A C atom (bonded to 3 H and C) of intact adsorbed BuNH2 on bare (0001)-oriented ruthenium surface (at a coverage of 0.99/nm²) was studied in r2SCAN ΔSCF on r2SCAN+rVV10 geometries (remark: its lab check passed, but had no case like this), where its E_B(C 1s) (E_F = 0, calibrated to one experimental line) equals 284.57 eV. A Zn atom (with a share of the trapped electrons; neighbours O at 1.90 and 1.94 Å; nearest metal Ga at 2.57 Å; 1.44 Å from the defect) at an O vacancy (charge 0; the missing O was bonded to 1 In, 1 Ga and 1 Zn; nearest metals Zn at 1.4 Å, Ga at 1.7 Å, In at 1.9 Å, Zn at 2.8 Å and Zn at 3.4 Å) in amorphous InGaZnO4 with a low mass density of 5.53 g cm⁻³ was studied in r²SCAN (remark: such values missed their lab check; a learned potential made the glass), where its QCC C_Q for Zn-67 equals 45.9 MHz and its EFG asymmetry parameter η equals 0.14. the decomposition of surface-bound CH3OH to surface-bound CH3O and H on Rh(111) with 9.9 coadsorbed CO per nm² (surface cell area 1.01 nm²) was studied in optB88-vdW//rev-vdW-DF2 (remark: not checked against measurements), where its ΔE_r (each adsorbed species calculated separately) equals 0.42 eV. The removal of one surface atom as HfCl4(g) on rearranged form of bare monoclinic HfO2(001), after replacing 2.8 O per nm² by 2 Cl each (1.05 nm² cell) was studied in HSE06//r2SCAN+rVV10 (remark: not checked against measurements; a rebuilt layer, which a real surface needn't reach; an upper bound), where its removal energy at the easiest site found, with any ligands taken from the surface equals 3.62 eV. bulk InP (F-43m) in which Ge substitutes for 6.25% of the In (N_Ge = 1.2×10²¹ cm⁻³) (periodically repeated neutral impurity, at the pure host's r2SCAN+rVV10 lattice constants, SOC not included) was studied in TASK on r2SCAN geometries (remark: not checked against measurements; its carriers are neither clearly free nor bound), where its change in VBM energy due to doping, with the host atom cores as reference equals -0.058 eV, its Bloch spectral weight of the VB edge equals 98 %, its Ge-projected weight of the valence-band edge equals 0.6 % and its E_v(minority spin) − E_v(majority spin) equals 0.034 eV. Tetrakis(tert-butoxo)hafnium adsorbed on a full inhibitor layer of acetic acid (bound by AcOH + OH* → C2H3O2* + H2O; 3.4 per nm²), less one molecule per cell, on amorphous SiO2 with 4.1 OH per nm² (1.45 nm² cell) was studied in transition-state theory on HSE06-D3(BJ)//r2SCAN+rVV10 (remark: not checked against measurements; one patch of a glass that a learned potential made; the slab has a lower form; with estimated vibrations), where its activation energy of non-dissociative desorption at 250 °C (Arrhenius) equals 1.06 eV, its log10 of the first-order rate constant for molecular desorption in s⁻¹ at 150 °C equals 10.6 and its log10 of the first-order rate constant for molecular desorption in s⁻¹ at 250 °C equals 13.0. gadolinium-doped Hf0.5Zr0.5O2 in the polar Pca2_1 phase, Gd on 6.25% of cation sites with compensating V_O on 1.56% of O sites ((111) film under -1% biaxial strain, one quasirandom Hf15Zr15Gd2O63 supercell, lowest of the unconstrained polarization-reversal paths found, 32 f.u. reversed) was studied in r²SCAN (remark: not checked against measurements), where its barrier height for polarization switching equals 42.6 meV per formula unit. an isolated pair of neutral Al and Pt atoms (lowest electronic state found, head-on collision, by centre-of-mass energy) was studied in scalar-relativistic r2SCAN (remark: not checked against measurements; lacks spin-orbit coupling, which matters here), where its distance of closest approach at 1 eV equals 1.650 angstrom, its distance of closest approach at 3 eV equals 1.592 angstrom, its distance of closest approach at 10 eV equals 1.461 angstrom, its distance of closest approach at 30 eV equals 1.275 angstrom and its distance of closest approach at 100 eV equals 1.031 angstrom. interstitial H in amorphous In-Zn oxide (In:Zn = 1:3) (charge -1, with H bonded to Zn at 1.68 Å, Zn at 1.73 Å, and 2.52 Å from the nearest O) was studied in r²SCAN (remark: a learned potential made the glass; this method's wavenumbers just missed their lab check), where its maximum harmonic vibrational wavenumber of H equals 1569 cm-1 and its Bader charge of H equals -0.42 e. Within transition-state theory on r2SCAN+rVV10, the reaction C6H4N3* + H2O → benzotriazole + OH* at a full inhibitor layer of benzotriazole (bound by benzotriazole + NH2* → C6H4N3* + NH3; 3.4 per nm²) on amorphous Si3N4 with 4.3 NH2 and 4.3 NH per nm² (1.16 nm² cell, gas at 10 Pa) (remark: this method missed its lab check on layers' densities and losses; its edge-sharing tetrahedra may be unusually reactive; one patch of a glass that a learned potential made; the loss may only thin the layer; the saddle covers only part of the step; the slab has a lower form; the top comes before the co-reactant splits) is found to have a log10 of the net turnover frequency in s⁻¹ at 150 °C, neglecting competing reactions of -14.1, a log10 of the net turnover frequency in s⁻¹ at 250 °C, neglecting competing reactions of -11.5, a log10 of the net turnover frequency in s⁻¹ at 350 °C, neglecting competing reactions of -9.6 and a log10 of the net turnover frequency in s⁻¹ at 450 °C, neglecting competing reactions of -8.3. Within ωB97X-D3(BJ), the gas-phase reaction Hf(N(CH3)2)3Cp + cyclo[CH2SiH2CH2SiH2] → Hf(CH2SiH2CH2SiH2N(CH3)2)(N(CH3)2)2Cp (second reactant: a molecular model of a carbosilane ring of two Si; surface modeled: a low-k organosilicate) is found to have a ΔS_rxn at 298 K and 1 bar of -187.0 J/(mol K) and a ZPE contribution to the enthalpy of reaction of 8.7 kJ mol⁻¹. The reaction Si-H* + AlMe3 → Si-AlMe2* + CH4 (ligand exchange on a hydrogen-ended surface) on Si(100)-(2×1), with one H on each dimer atom (1.18 nm² cell) was studied in r2SCAN+rVV10, where its new Al-Si bond length in the product equals 2.45 angstrom. e + MgHCl → Cl + MgH+ + 2e (dissociative ionization, gas phase) was studied in r2SCAN-D4//ωB97X-D3(BJ) (remark: not checked against measurements), where its thermodynamic threshold (T = 0 K) equals 11.91 eV. CH2NH2/NbSi2(10-12) (Si-terminated) was studied in RPBE//rev-vdW-DF2 (remark: the same calculation in rev-vdW-DF2 missed its lab check), where its energy of formation from CH4(g), NH3(g) and H2(g) equals 0.99 eV. Within RPBE ΔSCF on r2SCAN+rVV10 geometries, a surface W atom (bonded to 10 W, and to 2 C of the adsorbate; 0.1 Å above the adsorbate-free surface's top heavy atom; one of 3 alike) beside the adsorbed product of the step aniline → NHPh* + H* (aniline dissociates at a bond to H) on bare (110)-oriented tungsten surface (at a coverage of 0.88/nm²) (remark: its lab check passed, but had no case like this; the product may have lower forms) is found to have an E_B(W 4f7/2) (E_F = 0, calibrated to one experimental line) of 31.17 eV and a ΔE_B(W 4f7/2) relative to the substrate line of -0.22 eV. the first transition state in the aqueous oxidation of the Si-H bond of Si(AsH2)(SiH3)(OH)-H (a cluster model of silicon with arsenic) by HO2⁻ (3 further explicit waters, etchant at 1 mol/L, multistep oxidation; at this point: Si-O forms) was studied in B3LYP-D4/C-PCM, where its d(Si–H) for the bond to the leaving group equals 1.511 angstrom, its imaginary-mode frequency ν_i (magnitude) equals 79 cm-1, its bond-forming Si–O distance equals 2.319 angstrom and its ∠(forming bond, bond to LG) equals 176 deg.